{"compound": "aluminium nitride (AlN)", "system": "Ca_Al–Ca_Al complex", "method": "HSE06", "charge-state transition level (−1/−2) referenced to the VBM [eV]": 1.86, "charge-state transition level (−1/−2) under the CBM [eV]": 3.74}
{"compound": "tellurobismuthite (dibismuth tritelluride)", "system": "I_Te, site 6c at 0 0 0.21", "method": "r2SCAN+rVV10 with HSE06 band edges", "remark": "further charges may be stable", "charge-state transition level (+1/0) referenced to the VBM [eV]": 0.85, "charge-state transition level (+1/0) under the CBM [eV]": 0.00}
{"compound": "β-trisilicon tetranitride", "system": "Pd_i migration, charge state 0", "method": "CCSD(T) embedded in RPA+", "remark": "this method missed its lab check", "[0 0 1] migration barrier [eV]": 0.22}
{"compound": "Ti4CN3", "space_group": "R-3m", "system": "(0001) surface, ending in half a plane of Ti over N and Ti", "method": "r2SCAN", "average surface energy [J/m2]": 3.37, "isotropic part of the mean tensile surface stress [N/m]": -0.5}